DFT results

We ran PET-OMat-S (machine-learned potential) on a neutral Rh-on-Mg antisite defect (Rh<sub>Mg</sub>) (13-fold site) in AgRhMg<sub>6</sub> (space group I4/mmm) (72-site supercell, all Δμ = 0 relative to the elemental phases) and found that its ΔE<sub>f</sub> is 0.09 eV.
We ran r2SCAN on a neutral vacancy on the Si sublattice (V<sub>Si</sub>) in AlZnBaSi<sub>2</sub> (space group I-4m2) (25-site supercell, all Δμ = 0 relative to the elemental phases) and found that its ΔE<sub>f</sub> is 1.00 eV.